Computed values

LAK ΔSCF on r2SCAN geometries gives a Zn atom (with a share of the trapped electrons; neighbours O at 1.95, 2.01 and 2.09 Å; nearest metal Ga at 2.54 Å; 1.67 Å from the defect) at an O vacancy with one H 2.1 Å away (charge -1; as H on metal; the missing O was bonded to 1 Ga and 2 Zn; the metals nearest to the vacant site are Ga at 1.4 Å, Zn at 1.7 Å, Zn at 1.7 Å, Zn at 2.9 Å and Ga at 3.2 Å) in amorphous Ga-Zn-O with Ga:Zn = 1:5 (remark: not checked against measurements; a learned potential made the glass; metals trap two of the electrons, and in HSE06 such forms are almost never as stable as charge +1; without the cell's charged background, about 0.2 eV higher per unit of positive charge) a Zn 2p XPS binding energy shift vs. the mean over Zn atoms in the defect-free film of -0.08 eV.
HSE06 ΔSCF on r2SCAN geometries predicts that a Zn atom (neighbours O at 1.88, 1.95, 2.03 and 2.10 Å; nearest metal Zn at 2.88 Å) in amorphous Ga-Zn-O with Ga:Zn = 1:1 (pristine, quenched model 8) (remark: not checked against measurements; a learned potential made the glass) has a Zn 2p XPS binding energy shift vs. the mean over Zn atoms in the defect-free film of -0.05 eV.
LAK ΔSCF on r2SCAN geometries predicts that a Zn atom (neighbours O at 1.88, 1.91 and 2.03 Å; nearest metal Ga at 3.14 Å; 2.59 Å from the defect) at an O vacancy (charge +2; the missing O was bonded to 2 Ga and 1 Zn; nearest metals Ga at 2.1 Å, Ga at 2.5 Å, Zn at 2.6 Å, Ga at 2.9 Å and Ga at 3.3 Å) in amorphous Ga-Zn-O with Ga:Zn = 5:1 (remark: not checked against measurements; a learned potential made the glass; includes a lasting rearrangement of the glass; without the cell's charged background, about 0.2 eV higher per unit of positive charge) has a Zn 2p XPS binding energy shift vs. the mean over Zn atoms in the defect-free film of 0.78 eV.
r2SCAN ΔSCF predicts that a Zn atom (with a share of the trapped electrons; neighbours O at 2.10, 2.12 and 2.14 Å; nearest metal Ga at 2.43 Å; 4.0 Å from the defect) at interstitial H (charge -1; as a hydroxyl; nearest metals Ga at 2.4 Å, Zn at 2.7 Å, Ga at 2.8 Å, Ga at 3.0 Å and Ga at 3.0 Å) in amorphous Ga-Zn-O with Ga:Zn = 2:1 (remark: not checked against measurements; a learned potential made the glass; metals trap two of the electrons; without the cell's charged background, about 0.2 eV higher per unit of positive charge) has a Zn 2p XPS binding energy shift vs. the mean over Zn atoms in the defect-free film of 0.15 eV.
HSE06 ΔSCF on r2SCAN geometries predicts that a Zn atom (neighbours O at 2.00, 2.02, 2.04 and 2.17 Å; H at 1.67 Å; nearest metal Ga at 2.89 Å; 1.67 Å from the defect) at interstitial H (charge -1; as H on metal; nearest metals Zn at 1.7 Å, In at 1.8 Å, Ga at 2.8 Å, Ga at 2.9 Å and Ga at 3.4 Å) in amorphous 1:4:1 indium-gallium-zinc oxide (remark: not checked against measurements; a learned potential made the glass; usually not the lowest form at this charge; without the cell's charged background, about 0.2 eV higher per unit of positive charge) has a Zn 2p XPS binding energy shift vs. the mean over Zn atoms in the defect-free film of -0.35 eV.
HSE06 ΔSCF on r2SCAN geometries predicts that a Zn atom (neighbours O at 1.89, 1.90 and 1.95 Å; nearest metal Zn at 2.83 Å; 2.84 Å from the defect) at an O vacancy (charge +2; the missing O was bonded to 4 Zn; nearest metals Zn at 2.2 Å, Zn at 2.6 Å, Zn at 2.8 Å, Ga at 3.1 Å and Zn at 3.3 Å) in amorphous Ga-Zn-O with Ga:Zn = 1:2 (remark: not checked against measurements; a learned potential made the glass; includes a lasting rearrangement of the glass; without the cell's charged background, about 0.2 eV higher per unit of positive charge) has a Zn 2p XPS binding energy shift vs. the mean over Zn atoms in the defect-free film of 0.25 eV.
r2SCAN ΔSCF predicts that a Zn atom (neighbours O at 1.91, 1.97, 2.04 and 2.06 Å; nearest metal Zn at 2.89 Å; 3.25 Å from the defect) at interstitial H (charge +1; as a hydroxyl; nearest metals Zn at 2.4 Å, In at 2.6 Å, In at 2.8 Å, In at 2.9 Å and In at 3.0 Å) in amorphous In-Zn oxide (In:Zn = 2:1) (remark: not checked against measurements; a learned potential made the glass; the structure isn't a minimum in HSE06; without the cell's charged background, about 0.2 eV higher per unit of positive charge) has a Zn 2p XPS binding energy shift vs. the mean over Zn atoms in the defect-free film of 0.55 eV.
r2SCAN ΔSCF gives a Zn atom (neighbours O at 1.94, 1.95 and 1.99 Å; H at 1.63 Å; nearest metal Zn at 3.00 Å; 1.64 Å from the defect) at an O vacancy holding two H (charge 0; as two H on metals; the missing O was bonded to 4 Zn; nearest metals Zn at 1.9 Å, Zn at 1.9 Å, Zn at 2.3 Å, Zn at 2.4 Å and Zn at 3.1 Å) in amorphous In-Zn-O with In:Zn = 1:5 (remark: not checked against measurements; a learned potential made the glass) a Zn 2p XPS binding energy shift vs. the mean over Zn atoms in the defect-free film of -0.22 eV.
HSE06 ΔSCF on r2SCAN geometries predicts that a Zn atom (neighbours O at 1.92, 1.94 and 2.01 Å; H at 1.70 Å; nearest metal Zn at 2.70 Å; 1.7 Å from the defect) at an O vacancy holding one H (charge +1; as H on metal; the missing O was bonded to 2 In and 2 Zn; nearest metals Zn at 1.9 Å, Zn at 2.2 Å, In at 2.4 Å, In at 2.4 Å and Zn at 3.1 Å) in amorphous In-Zn-O with In:Zn = 1:3 (remark: not checked against measurements; a learned potential made the glass; without the cell's charged background, about 0.2 eV higher per unit of positive charge) has a Zn 2p XPS binding energy shift vs. the mean over Zn atoms in the defect-free film of 0.61 eV.
r2SCAN ΔSCF predicts that a Zn atom (with a share of the trapped electrons; neighbours O at 1.89, 2.04 and 2.14 Å; nearest metal Zn at 2.39 Å; 3.36 Å from the defect) at interstitial H (charge -1; as a hydroxyl; nearest metals Zn at 2.2 Å, Zn at 2.4 Å, Ga at 2.4 Å, Zn at 2.7 Å and Zn at 2.8 Å) in amorphous 1:3:6 indium-gallium-zinc oxide (remark: not checked against measurements; a learned potential made the glass; metals trap two of the electrons, and in HSE06 such forms are almost never as stable as charge +1; includes a lasting rearrangement of the glass; without the cell's charged background, about 0.2 eV higher per unit of positive charge) has a Zn 2p XPS binding energy shift vs. the mean over Zn atoms in the defect-free film of -0.05 eV.
r2SCAN ΔSCF predicts that a Zn atom (neighbours O at 1.92, 1.94 and 2.03 Å; H at 1.77 Å; nearest metal Zn at 2.73 Å; 1.77 Å from the defect) at an O vacancy holding one H (charge +1; as H on metal; the missing O was bonded to 1 In and 3 Zn; nearest metals Zn at 2.0 Å, In at 2.2 Å, Zn at 2.3 Å, In at 3.0 Å and Zn at 3.1 Å) in amorphous In-Zn-O with In:Zn = 1:1 (remark: not checked against measurements; a learned potential made the glass; includes a lasting rearrangement of the glass; without the cell's charged background, about 0.2 eV higher per unit of positive charge) has a Zn 2p XPS binding energy shift vs. the mean over Zn atoms in the defect-free film of 0.24 eV.
HSE06 ΔSCF on r2SCAN geometries gives a Zn atom (neighbours O at 1.85, 1.93 and 2.28 Å; H at 1.64 Å; nearest metal Zn at 2.63 Å; 1.64 Å from the defect) at an O vacancy holding one H (charge -1; as H on metal; the missing O was bonded to 1 In, 1 Ga and 2 Zn; nearest metals Zn at 1.8 Å, Zn at 1.9 Å, Ga at 2.1 Å, In at 2.4 Å and In at 3.4 Å) in amorphous In-Ga-Zn oxide (In:Ga:Zn = 2:3:1) (remark: not checked against measurements; a learned potential made the glass; metals trap two of the electrons, and in HSE06 such forms are almost never as stable as charge +1; without the cell's charged background, about 0.2 eV higher per unit of positive charge) a Zn 2p XPS binding energy shift vs. the mean over Zn atoms in the defect-free film of 0.27 eV.
r2SCAN ΔSCF gives a Zn atom (with a share of the trapped electrons; neighbours O at 1.97, 2.06 and 2.10 Å; nearest metal Ga at 2.45 Å; 2.72 Å from the defect) at interstitial H (charge -1; as a hydroxyl; nearest metals Zn at 2.6 Å, Zn at 2.7 Å, In at 3.0 Å, Ga at 3.5 Å and In at 3.8 Å) in reduced-density amorphous InGaZnO₄ (ρ = 4.75 g cm⁻³) (remark: not checked against measurements; a learned potential made the glass; the structure isn't a minimum in HSE06; metals trap two of the electrons, and in HSE06 such forms are almost never as stable as charge +1; includes a lasting rearrangement of the glass; without the cell's charged background, about 0.2 eV higher per unit of positive charge) a Zn 2p XPS binding energy shift vs. the mean over Zn atoms in the defect-free film of -0.04 eV.